DFT results

Compound, Symmetry, Case, Method, Remark, Result
CHCHCCHCHC/Co(0001), -, -, rev-vdW-DF2, -, shortest bond from adsorbate C to surface Co 1.81 Å; longest C-C bond length within the adsorbate 1.45 Å
monoclinic Ga2O3, -, "C substituting for O, charge 0, at a 3-fold site of O, Cs symmetry, local vibrational mode: the only one", DFT-r2SCAN, may lie within the host's longitudinal optical band, share of the mode's kinetic energy (on the defect's C) 0.87; share of the mode's kinetic energy (on a Ga 1.97 Å from the defect's C) 0.02; share of the mode's kinetic energy (on an O 1.62 Å from the defect's C) 0.02
amorphous indium zinc oxide with an atomic In:Zn ratio of 1:3, -, "Zn atom (neighbours O at 1.97, 1.99 and 2.03 Å; H at 1.59 Å; nearest metal Zn at 2.75 Å; 1.59 Å from the defect) at an O vacancy holding one H (charge -1; as H on metal; the missing O was bonded to 1 In and 3 Zn; nearest metals Zn at 1.5 Å, Zn at 1.7 Å, Zn at 1.8 Å, Zn at 2.6 Å and Zn at 2.9 Å)", DFT-r2SCAN, "not checked against measurements; a learned potential made the glass; metals trap two of the electrons, and in HSE06 such forms are almost never as stable as charge +1; without the cell's charged background, about 0.2 eV higher per unit of positive charge; with the core hole its sign may differ", initial-state Zn 1s binding-energy shift (relative to its element's mean in the defect-free film) 0.19 eV; initial-state Zn 1s binding-energy shift (relative to the same atom without the defect) 0.33 eV
reaction 7/3 Al(CH3)3(g) + TiF4(g) → TiAl(s) + 4/3 AlF3(g) + 7/2 C2H6(g), -, -, CCSD(T) with measured sublimation enthalpies and rev-vdW-DF2's formation energy of the solid, -, reaction enthalpy at 298 K -2.74 eV
Si, -, "substitutional Au dopant paired with a substitutional In dopant, net spin 2 μB at charge 0 and 1 μB at charge -1", DFT-r2SCAN, "the spin is unsure; a lower electronic state was found; such barriers missed their lab check, and real ones can be far lower", Marcus capture barrier (electron capture at charge 0) 0.10 eV; Marcus capture barrier (hole capture at charge -1) 0.39 eV
Al1 As1, -, "Au interstitial, with the pure elements as reservoirs", DFT-HSE06, a lower state may be missing; not checked against measurements, formation energy with Fermi level in mid gap 2.11 eV; most stable charge with Fermi level in mid gap 1 e; formation energy with Fermi level at valence band top (charge +1) 1.07 eV; formation energy with Fermi level at valence band top (charge 0) 2.71 eV; formation energy with Fermi level at valence band top (charge -1) 4.44 eV
gas-phase dissociation ZnH(NMe2)⁻ → ZnH⁻ + NMe2, -, -, ωB97M-V//ωB97X-D3(BJ), not checked against measurements; the ion is at best metastable, dissociation energy at 0 K 1.87 eV
homoepitaxial Fe adatom on Fe(100), -, -, r²SCAN+rVV10, this method missed its lab check on barriers, barrier for exchange with a surface atom 1.439 eV
gaseous GeCl3(NHMe)⁻, -, "doublet, anion of: trichloro(methylamino)germane", ωB97X-D3(BJ), -, largest Cl-Ge-N angle 104 degrees
SiO2 on Si(001) under 1.5% biaxial tension, -, O atom (bonded to 2 Si at 1.61 to 1.62 Å with an angle of 156°; 3.7 Å from the defect's centre; 2.1 Å into the amorphous SiO2 from the interface) at a Si dangling bond (backed by three Si) (charge 0; spin moment 1 μB; 0.9 Å into the Si from the interface) in a stack, PBEsol ΔSCF on HSE06 geometries, atoms' shifts narrowly missed their lab check; one small model of the interface; the mean of any spin-split line, core-level O 1s binding-energy shift (relative to the same atom without the defect) 0.00 eV
[Cr(OH)(H2O)5]²⁺(aq), -, "octahedral, quartet", B3LYP-D4/C-PCM with no outer waters, -, bond length from Cr to hydroxide 1.850 Å; shortest bond length from Cr to water 2.021 Å; longest bond length from Cr to water 2.077 Å
alpha-quartz SiO2, "P3_221, #154", "Cu substituting for Si, charge -2, spin 1/2, about C2 symmetry, nucleus: Si with 4 O at 1.55 to 1.65 Å, 3.12 Å from the atom with the most spin, mean of 2 alike", DFT-HSE06, the isotropic part lacks core polarization, isotropic ²⁹Si hyperfine coupling a 1.82 MHz; axial ²⁹Si hyperfine coupling b (A∥ = a + 2b) 0.56 MHz